At the rev-vdW-DF2//r²SCAN+rVV10 level, the reaction [S]* + Hf(OtBu)4 → OtBu* + [S]Hf(OtBu)3* (Hf(OtBu)4 = tetrakis(tert-butoxo)hafnium) at a full inhibitor layer of butanethiol (bound by BuSH → C4H9* + S* + ½ H2; 2.7 per nm²), less one molecule per cell, on bare W(110) (1.48 nm² cell) (remark: not checked against measurements; from a constrained structure, not a true saddle) shows a transition-state energy (relative to the separated reactants) of 0.44 eV and an activation barrier (from the adsorbed state) of 1.47 eV.
According to rev-vdW-DF2//r²SCAN+rVV10, the reaction Ru(EtCp)2 → C14H17Ru* + H* (by C-H scission; Ru(EtCp)2 = bis(ethylcyclopentadienyl)ruthenium) at a full inhibitor layer of butylphosphonic acid (bound by BuPO3H2 → PC4H10O3* + ½ H2; 5.7 per nm²) on bare Ru(0001) (1.57 nm² cell) (remark: not checked against measurements; a structure isn't fully relaxed; a surface atom is drawn up, over an unknown barrier; from a constrained structure, not a true saddle; the reference layer relaxed to a lower form) has a transition-state energy (relative to the separated reactants) of 7.73 eV, an activation barrier (from the adsorbed state) of 8.33 eV and a shift of the transition-state energy by the inhibitor (inhibited less uninhibited surface, each at its best site) of 9.56 eV.
According to optB88-vdW//r²SCAN+rVV10, the reaction C-H* + RuO4 → C-(RuO4·H)* on amorphous SiO2 with Si-bound CH3 groups at an areal density of 4.1 nm⁻² (1.45 nm² cell) (remark: r2SCAN+rVV10 missed its lab check on barriers; may include the release of crowding strain; one patch of a glass that a learned potential made; the slab may have a lower form) has a transition-state energy (relative to the separated reactants) of 0.75 eV.
According to r²SCAN+rVV10, the reaction O-H* + Ru(EtCp)2 → O-Ru(EtCp)* + EtCpH (Ru(EtCp)2 = bis(ethylcyclopentadienyl)ruthenium) at a full inhibitor layer of trimethoxy(propyl)silane (bound by Si(nPr)(OMe)3 + H* → SiC5H13O2* + CH4O; 2.5 per nm²) on a-HfO2 (6.7 OH/nm²) (1.19 nm² cell) (remark: not checked against measurements; from a constrained structure, not a true saddle; one patch of a glass that a learned potential made) has a transition-state energy (relative to the separated reactants) of 3.93 eV, an activation barrier (from the adsorbed state) of 4.68 eV and a shift of the transition-state energy by the inhibitor (inhibited less uninhibited surface, each at its best site) of 3.25 eV.
According to ωB97M-V//r²SCAN+rVV10, the reaction N-H* + HfCl4 → N-HfCl3* + HCl at a full inhibitor layer of benzenethiol (bound by PhSH + NH2* → C6H5S* + NH3; 3.4 per nm²) on amorphous Si3N4 with surface densities of 4.3 NH2 and 4.3 NH per nm² (1.16 nm² cell) (remark: not checked against measurements; its edge-sharing tetrahedra may be unusually reactive; one patch of a glass that a learned potential made; the slab has a lower form) has a transition-state energy (relative to the separated reactants) of 1.29 eV, an activation barrier (from the adsorbed state) of 1.84 eV, a shift of the transition-state energy by the inhibitor (inhibited less uninhibited surface, each at its best site) of 2.62 eV, a reaction energy (from the separated reactants to the adsorbed products) of 1.20 eV and a reaction energy (from the separated reactants to the separated products) of 1.40 eV.
According to rev-vdW-DF2//r²SCAN+rVV10, the reaction WF6 → WF5* + F* at a full inhibitor layer of butanethiol (bound by BuSH → C4H9S* + ½ H2; 5.6 per nm²) on bare TiN(100) slab (1.78 nm² cell) (remark: not checked against measurements; an unconfirmed saddle; other bonds change too; the inhibitors move aside, over an unknown barrier; the reference layer relaxed to a lower form) has a transition-state energy (relative to the separated reactants) of 1.77 eV and a shift of the transition-state energy by the inhibitor (inhibited less uninhibited surface, each at its best site) of 4.13 eV.
According to r²SCAN+rVV10, the reaction O-[C3H9Si]* + GaCl3 → O-GaCl2* + [C3H9Si]Cl at a full inhibitor layer of (dimethylamino)trimethylsilane (bound by SiMe3(NMe2) + H* → SiC3H9* + C2H7N; 2.7 per nm²), less one molecule per cell, on amorphous Al2O3 with 7.2 OH per nm² (1.11 nm² cell) (remark: not checked against measurements; one patch of a glass that a learned potential made; the slab has a lower form) has a transition-state energy (relative to the separated reactants) of -0.16 eV, an activation barrier (from the adsorbed state) of 2.03 eV, a reaction energy (from the separated reactants to the adsorbed products) of -0.42 eV and a reaction energy (from the separated reactants to the separated products) of -0.16 eV.
At the PBE0-D3(BJ) on r²SCAN+rVV10 geometries level, the reaction Si-O + HF → Si-F + H-O of one molecule with one Si-O bond in Si32P4O74 model of phosphosilicate glass with one phosphorus atom per eight silicon atoms (at one 1.62 Å bond picked for a low transition state, with the attacked Si bonded to 4 O, and the leaving O to 2 Si at an angle of 132° to the bond) (remark: barely checked against measurements; the glass is a bond-switching model; probably about 0.2 eV too low, to judge by coupled cluster on molecules) shows a transition-state energy (relative to the free gas and the empty glass) of 0.60 eV and an activation barrier (from the molecule's lowest state beside the bond) of 1.14 eV.
According to optB88-vdW//r²SCAN+rVV10, the reaction [C2H3O2]* + Hf(NMe2)4 → NMe2* + [C2H3O2]Hf(NMe2)3* (Hf(NMe2)4 = tetrakis(dimethylamido)hafnium) at a full inhibitor layer of acetic acid (bound by AcOH → C2H3O2* + ½ H2; 6.7 per nm²) on bare Cu(111) (1.48 nm² cell) (remark: not checked against measurements; a lower path may exist; from a constrained structure, not a true saddle) has a transition-state energy (relative to the separated reactants) of 1.93 eV and an activation barrier (from the adsorbed state) of 2.68 eV.
According to rev-vdW-DF2//r²SCAN+rVV10, the reaction [C2H3O2]* + HfCl4 → Cl* + [C2H3O2]HfCl3* at a full inhibitor layer of acetic acid (bound by AcOH + OH* → C2H3O2* + H2O; 4.1 per nm²), less one molecule per cell, on a-TiO2 (4.1 OH/nm²) (1.46 nm² cell) (remark: not checked against measurements; one patch of a glass that a learned potential made) has a transition-state energy (relative to the separated reactants) of -0.17 eV, an activation barrier (from the adsorbed state) of 0.84 eV and a reaction energy (from the separated reactants to the adsorbed products) of -1.22 eV.